Simulation summary

Crystal; Symmetry; Theory; Remark; Energy of mixing from AuSBr and AuSI in the P-1 structure [meV/atom]
Au2S2IBr; P1; optB86b-vdW; doubtful: it includes the strain energy of another functional's geometry; -3.001
Au4S4IBr3; P1; optB88-vdW; -; 0.620